When trigonal LaAl₂Si₂ (P3̄m1, trigonal) is calculated with HSE (remark: without LO-TO splitting), the highest zone-center phonon is 378 cm-1.
When trigonal InAl₂N₃ (P3m1, trigonal) (-1.5% uniaxial strain along [0001]) is calculated with r²SCAN, the calculated band gap is 1.7 eV.
When CsAcTe2 (P63/mmc) is calculated with PET-MAD-S 1.6 (machine-learned potential) (remark: without LO-TO splitting), the highest zone-center phonon is 116 cm-1.
We ran r²SCAN on Al5As4Sb (Imm2) (remark: without LO-TO splitting) and found that its highest zone-center phonon is 368 cm-1.
When rhombohedral Ba₂SrH₃O₃Br₃ (R3, rhombohedral) is calculated with r²SCAN, the lowest optical phonon at the zone centre (negative if imaginary) is 41.65 cm⁻¹, the mean electronic relative permittivity is 3.028, the long-wavelength refractive index (mean over directions) is 1.740 and the birefringence (extraordinary less ordinary index) is -0.044.
We ran PET-MAD-S 1.6 (machine-learned potential) on tetragonal ScTi₄Cu (P4/mmm, tetragonal) (remark: doubtful: it relaxed to a cell whose proportions differ from the given one's by over 8%) and found that its shear modulus (Hill average) is 35.40 GPa, its Young's modulus (Hill average) is 93.80 GPa, its elastic constant C11 is 150.0 GPa, its elastic constant C12 is 44.02 GPa, its elastic constant C13 is 80.35 GPa and its elastic constant C33 is 98.28 GPa.
We ran r²SCAN on rhombohedral PbCrF₆ (R3̄, rhombohedral) (on the lattice of PbMoF6) (remark: doubtful: it relaxed to a cell whose proportions differ from the given one's by over 8%) and found that its calculated band gap is 0.7 eV.
When trigonal TiHfTaSe₆ (P3m1, trigonal) is calculated with rVV10, the volume is 24 Å³/atom.